Computed values

Task: estimate the rev-vdW-DF2 result for the reaction chd* → cyclo[CCHCH2CH2CHCH]* + H* on Co(0001) (chd: 1,3-cyclohexadiene) (remark: not checked against measurements).
Answer: reaction energy (each species adsorbed separately) 0.20 eV

Q: What does r²SCAN+rVV10 give for Ca-Nb co-doped m-Hf0.5Zr0.5O2 (P21/c), 6.25 cat% Ca and 12.5 cat% Nb (fully relaxed, single Hf13Zr13Nb4Ca2O64 SQS) (remark: not checked against measurements)?
A: The energy relative to the polar Pca21 phase is -53.5 meV per formula unit.

Task: estimate the r²SCAN-D4/SMD//B3LYP-D4 with no outer waters result for the aqueous conversion of [Co(NO3)2(H2O)3] (distorted pentagonal bipyramidal, quartet, ligand bound by 4 O) to [Co(NO3)2(H2O)4] (octahedral, quartet, ligand bound by 2 O) (balanced by liquid water; ligand, in any protonation state: nitrate) (remark: not checked against measurements).
Answer: standard Gibbs energy change at 25 °C 6.9 kJ/mol

Task: estimate the DD-PBE0 on HSE06 geometries result for a B substitutional on Si paired with a N-site vacancy in sinoite (disilicon dinitride oxide) (charge -1, spin 1/2, about C1 symmetry, nucleus: Si with 1 O at 1.68 Å, 2 N at 1.81 to 1.83 Å and 1 Si at 2.48 Å, 2.92 Å from the atom with the most spin) (remark: this charge is never the stable one; the isotropic part lacks core polarization).
Answer: isotropic ²⁹Si hyperfine coupling a -150 MHz and axial ²⁹Si hyperfine coupling b (A∥ = a + 2b) -21.1 MHz

Task: estimate the r²SCAN-D4/SMD//B3LYP-D4 result for the aqueous-phase hydrolysis of the In-As linkage by H3O⁺ in the InCl2(H2O)-AsH2 cluster representing InAs (hydrolysis reaction, 3 additional explicit waters, etchant concentration 1 mol/L) (remark: this method missed its lab check; the metal has fewer neighbors than in many solids, so may react far more easily than its film; the metal may hold too few waters; ωB97M-V's barriers on metals are below measured ones).
Answer: Gibbs energy barrier at 25 °C (largest rise from the reactants or any minimum reached first) 65.2 kJ/mol and log10 of the Eyring rate per bond in s⁻¹ (25 °C, 1 mol/L of etchant) 1.4

Q: What does transition-state theory with Eckart tunneling on r²SCAN-D4//ωB97X-D3(BJ) give for the ligand-exchange pathway from Rh(CH2CHCH2)3 + SiH2I2 to Rh(CH2CHCH2)2I + SiH2ICH2CHCH2 in the gas phase (remark: not checked against measurements)?
A: The log10 of the rate constant in cm³ molecule⁻¹ s⁻¹ (100 °C, high-pressure limit) is -20.9, the log10 of the rate constant in cm³ molecule⁻¹ s⁻¹ (200 °C, high-pressure limit) is -19.9, the log10 of the rate constant in cm³ molecule⁻¹ s⁻¹ (300 °C, high-pressure limit) is -19.2 and the log10 of the rate constant in cm³ molecule⁻¹ s⁻¹ (400 °C, high-pressure limit) is -18.8.

Q: What does PBEsol give for the P21/c monoclinic phase of HfO2 with Ba dopants at 3.12% of cation sites and charge-neutralizing O vacancies at 1.56% of sites (film constrained in plane to the (111) net of the polar phase, biaxially strained by +2%, own lowest-energy orientation, alloy modeled by one Hf31BaO63 SQS) (remark: not checked against measurements)?
A: The energy relative to the polar Pca21 film is -15.9 meV per formula unit.

Q: What does B2GP-PLYP-D3(BJ)//ωB97X-D3(BJ) give for dissociative electron attachment to gas-phase SnH2(OH)2 yielding SnH(OH)2⁻ + H (remark: not checked against measurements)?
A: The thermochemical threshold energy at 0 K is 0.63 eV.